Calculated properties

formula; symmetry; theory; remark; ΔH_mix relative to Cs2AgCl7 (I4/mmm) and Rb2AgCl7 (I4/mmm) [meV/atom]
tetragonal CsRbAgCl7; I-4m2; r²SCAN; doubtful: the cell and its end members may not have kept one structure; 0.679